Computed values

SnTe$_2$ (space group P2$_1$/m) / r²SCAN+rVV10 / Sn 5s partial density of states at the Fermi level per eV per Sn atom 0.070 / Sn 5p partial density of states at the Fermi level per eV per Sn atom 0.057 / Te 5s partial density of states at the Fermi level per eV per Te atom 0.009 / Te 5p partial density of states at the Fermi level per eV per Te atom 0.21
Sc$_2$CoP (space group Amm2) / r2SCAN meta-GGA / Sc 3d partial density of states at the Fermi level per eV per Sc atom 0.41 / Co 3d partial density of states at the Fermi level per eV per Co atom 0.55 / P 3p partial density of states at the Fermi level per eV per P atom 0.077
TbGa$_3$ (space group Pm-3m) / r2SCAN meta-GGA / Tb 5d partial density of states at the Fermi level per eV per Tb atom 0.45 / Ga 4s partial density of states at the Fermi level per eV per Ga atom 0.12 / Ga 4p partial density of states at the Fermi level per eV per Ga atom 0.27
Ca$_3$Rh (space group Pnma) / r2SCAN meta-GGA / Ca 3d partial density of states at the Fermi level per eV per Ca atom 0.36 / Rh 4d partial density of states at the Fermi level per eV per Rh atom 0.26
LaNi$_2$BiAs (space group P4/nmm) / r2SCAN meta-GGA / La 5d partial density of states at the Fermi level per eV per La atom 0.29 / La 4f partial density of states at the Fermi level per eV per La atom 0.084 / Ni 3d partial density of states at the Fermi level per eV per Ni atom 0.48 / Bi 6s partial density of states at the Fermi level per eV per Bi atom 0.020 / Bi 6p partial density of states at the Fermi level per eV per Bi atom 0.31 / As 4s partial density of states at the Fermi level per eV per As atom 0.027
CaTaRh (space group P4/nmm) / r2SCAN meta-GGA / Ca 3d partial density of states at the Fermi level per eV per Ca atom 0.33 / Ta 5d partial density of states at the Fermi level per eV per Ta atom 0.70 / Rh 4d partial density of states at the Fermi level per eV per Rh atom 0.21
CaAu$_2$Ga$_5$ (space group Immm) / r2SCAN meta-GGA / Ca 3d partial density of states at the Fermi level per eV per Ca atom 0.20 / Au 5d partial density of states at the Fermi level per eV per Au atom 0.10 / Ga 4s partial density of states at the Fermi level per eV per Ga atom 0.12 / Ga 4p partial density of states at the Fermi level per eV per Ga atom 0.27
FeSn4 (space group P4/mmm) / r2SCAN meta-GGA / Fe 3d partial density of states at the Fermi level per eV per Fe atom 0.60 / Sn 5s partial density of states at the Fermi level per eV per Sn atom 0.050 / Sn 5p partial density of states at the Fermi level per eV per Sn atom 0.22
Y$_6$MgTe$_8$ (space group Fm-3m) / r²SCAN+rVV10 / Y 4d partial density of states at the Fermi level per eV per Y atom 0.57 / Te 5s partial density of states at the Fermi level per eV per Te atom 0.004 / Te 5p partial density of states at the Fermi level per eV per Te atom 0.052
La$_2$Ni$_3$Ir (space group R-3m) / r2SCAN meta-GGA / La 5d partial density of states at the Fermi level per eV per La atom 0.48 / La 4f partial density of states at the Fermi level per eV per La atom 0.065 / Ni 3d partial density of states at the Fermi level per eV per Ni atom 0.58 / Ir 5d partial density of states at the Fermi level per eV per Ir atom 0.48
La2Fe3Sn5 (space group C2/m) / r2SCAN meta-GGA / La 5d partial density of states at the Fermi level per eV per La atom 0.40 / La 4f partial density of states at the Fermi level per eV per La atom 0.081 / Fe 3d partial density of states at the Fermi level per eV per Fe atom 0.67 / Sn 5s partial density of states at the Fermi level per eV per Sn atom 0.029 / Sn 5p partial density of states at the Fermi level per eV per Sn atom 0.17
Ca$_4$PdAu$_3$ (space group I4/mmm) / r2SCAN meta-GGA / Ca 3d partial density of states at the Fermi level per eV per Ca atom 0.64 / Pd 4d partial density of states at the Fermi level per eV per Pd atom 0.10 / Au 5d partial density of states at the Fermi level per eV per Au atom 0.042